Relaxed structures from a DFT study of the reaction Pt(MeCp)Me3 → Pt(MeCp)Me2* + Me* (dissociative adsorption) on bare Ru(0001)

They can include metastable forms and reference structures, such as a clean host or a free molecule. Learned potentials proposed many of the starting structures, and made any amorphous part.

A slab (C9H16PtRu64), relaxed in r2SCAN+rVV10 with the first 32 atoms held:
90
Lattice="10.788 0 0 -5.394 9.3427 0 0 0 25" pbc="T T F"
Ru 0 1.557 6
Ru 2.697 1.557 6
Ru 5.394 1.557 6
Ru 8.091 1.557 6
Ru -1.348 3.893 6
Ru 1.348 3.893 6
Ru 4.045 3.893 6
Ru 6.743 3.893 6
Ru -2.697 6.228 6
Ru 0 6.228 6
Ru 2.697 6.228 6
Ru 5.394 6.228 6
Ru -4.045 8.564 6
Ru -1.348 8.564 6
Ru 1.348 8.564 6
Ru 4.045 8.564 6
Ru 1.348 0.779 8.126
Ru 4.045 0.779 8.126
Ru 6.743 0.779 8.126
Ru 9.44 0.779 8.126
Ru 0 3.114 8.126
Ru 2.697 3.114 8.126
Ru 5.394 3.114 8.126
Ru 8.091 3.114 8.126
Ru -1.348 5.45 8.126
Ru 1.348 5.45 8.126
Ru 4.045 5.45 8.126
Ru 6.743 5.45 8.126
Ru -2.697 7.786 8.126
Ru 0 7.786 8.126
Ru 2.697 7.786 8.126
Ru 5.394 7.786 8.126
Ru 2.698 1.559 10.244
Ru 5.385 1.562 10.242
Ru 8.09 1.562 10.246
Ru 1.351 3.894 10.25
Ru 4.041 3.889 10.243
Ru 1.343 8.563 10.247
Ru -0.004 1.56 10.252
Ru -1.354 3.893 10.259
Ru 6.74 3.891 10.255
Ru -2.706 6.233 10.26
Ru 0 6.235 10.256
Ru 2.686 6.228 10.257
Ru 5.391 6.229 10.261
Ru -4.047 8.565 10.262
Ru -1.348 8.566 10.254
Ru 4.037 8.568 10.256
Ru 1.357 0.736 12.285
Ru 4.063 0.758 12.296
Ru 6.738 0.783 12.306
Ru 9.417 0.762 12.295
Ru -0.021 3.101 12.321
Ru 5.416 3.112 12.295
Ru 8.048 3.094 12.295
Ru 6.72 5.447 12.301
Ru -1.387 5.474 12.31
Ru 4.081 5.466 12.281
Ru -2.708 7.808 12.299
Ru -0.001 7.836 12.294
Ru 2.698 7.812 12.296
Ru 5.387 7.79 12.302
Ru 2.691 3.118 12.398
Ru 1.351 5.474 12.354
H -1.693 5.359 14.288
C 1.774 2.715 14.45
C 2.63 3.907 14.509
C 0.372 3.17 14.566
C 0.37 4.624 14.628
C 1.738 5.082 14.62
H 2.085 1.715 14.73
H 3.669 3.926 14.81
H -0.463 2.542 14.857
H 2.059 6.076 14.902
C -0.819 5.445 14.994
H -0.57 6.498 15.106
H -1.274 5.072 15.918
Pt 1.523 3.722 16.629
H 0.82 1.34 17.337
H 3.969 4.071 17.394
H 2.595 1.523 17.47
C 1.63 1.983 17.688
C 3.028 4.436 17.811
H 2.999 5.526 17.773
H 0.087 5.461 17.892
H -0.704 3.855 17.953
C 0.241 4.393 18.063
H 1.534 2.148 18.76
H 2.928 4.1 18.841
H 0.627 4.24 19.07
